Simulation summary

| Formula | Space group | Case | Method | Remark | Result |
|---|---|---|---|---|---|
| half-Heusler ThNiSn (100) | - | top layer half a layer of Ni, then ThSn | r2SCAN | - | mean in-plane tensile surface stress 0.2 N/m |
| ErZnAl | P63/mmc | (10-10) surface, ending in ZnAl over 2 Er | r2SCAN | - | change in distance of the outermost Zn atoms from the slab midplane on relaxation 0.04 Å; change in distance of the outermost Al atoms from the slab midplane on relaxation 0.10 Å |
| BaSr2V2O8 (10-11) | R-3m, #166 | top layer half a layer of Ba, then Sr | r2SCAN | - | E_surf 0.74 J/m2 |
| lanthanum diselenide | P21/c, #14 | substitutional chlorine impurity at the selenium site (ClSe), 4e Wyckoff site, (x, y, z) = (0.13, 0.74, 0.13) | HSE06 | further charges may be stable | E(+/0) - E_VBM 0.68 eV; E_CBM - E(+/0) 0.00 eV |
| C11H16Cl3N5Pd | P-1, #2 | substitutional oxygen impurity at the chlorine site (OCl) | HSE06 | - | E(0/-) - E_VBM 2.32 eV; E_CBM - E(0/-) 1.55 eV |
| AgCuCdSiS4 | I-4 | S vacancy | r2SCAN with HSE06 band edges | - | number of unpaired electrons in the +2 charge state 0.00; number of unpaired electrons in the 0 charge state 0.00; number of unpaired electrons in the -1 charge state 1 |
| InSbS3 | Pnma, #62 | substitutional fluorine impurity at the sulfur site (FS), growth environment most conducive to this defect, lattice site 4c (0.31, 0.25, 0.21) | r2SCAN+rVV10 with HSE06 band edges | further charges may be stable | formation energy E_f of the defect with charge +1 for a Fermi level at the top of the valence band -0.62 eV; formation energy E_f of the defect with charge 0 for a Fermi level at the top of the valence band 1.10 eV; formation energy E_f of the defect with charge -1 for a Fermi level at the top of the valence band 2.69 eV |
| MgZnSe2 | Cm | Zn on Mg's site, site 2a at 0.25 0 0.74, in the growth that favours it most | r2SCAN+rVV10 with HSE06 band edges | - | midgap formation energy -0.03 eV |
| Y2Mo0.25Ti1.75O7 | Fd-3m | random alloy | r2SCAN+U | - | mean magnitude of m_s(Mo) inside atomic spheres 1.10 Bohr magnetons |
| alpha-alumina | R-3c, #167 | substitutional yttrium impurity at the aluminum site adjacent to a substitutional chlorine impurity at the oxygen site (YAl–ClO) | HSE06 | - | metastable E(+/0) - E_VBM 7.98 eV; metastable E_CBM - E(+/0) 0.13 eV |
| HoFe4Al8 | I4/mmm, #139 | neutral vacant aluminum site (VAl), Wyckoff position 8i (0.34, 0, 0), Al-rich limit | r2SCAN | - | energy of formation with atoms fixed at their unrelaxed positions 2.44 eV; change in total magnetization ΔM (4f moments not counted) 1.3 Bohr magnetons |
| Ca4Bi0.467Sb1.533O | I4/mmm | random alloy | HSE06 | - | energy gap E_g from the VBM to the CB valley at k ≈ (0, 0, 0.48) 1.66 eV |
| thorium nitride bromide | P4/nmm, #129 | substitutional carbon impurity at the nitrogen site (CN), growth conditions giving the lowest defect formation energy | r2SCAN+rVV10 with HSE06 band edges | further charges may be stable | midgap formation energy 1.17 eV |
| M-LiTa3O8 | - | substitutional titanium impurity at the tantalum site (TiTa), 8f (0.24, 0.09, 0.75) | r2SCAN with HSE06 band edges | - | ZPL position for electron capture by a center of charge 0 4.02 eV; relaxation energy for electron capture in charge state 0 1.07 eV; avg. phonon energy (e⁻ capture at q = 0) 63 meV; lower bound on the Huang–Rhys factor S for electron capture in charge state 0 17.0; classical ΔE_b for nonradiative electron capture at charge 0 2.05 eV; luminescence peak if a centre of charge 0 captures an electron radiatively 2.96 eV |
| PbCrO(BO3) | Pnma, #62 | (100) face, top layer O (out of 3 O), then B, 2 O (out of 3 O) and O | r2SCAN+U | - | energy of filled surface states above the top of the valence band 0.33 eV; offset of the empty surface band minimum below the bulk CBM 0.97 eV; mean in-plane tensile surface stress -0.9 N/m |
| Ba13Sn8Si6As22 | I-42m | - | r2SCAN+rVV10 with HSE06 band edges | - | p-type pinning energy E_pin(p) − E_VBM -0.07 eV; n-type Fermi-level limit below the conduction band edge -0.11 eV |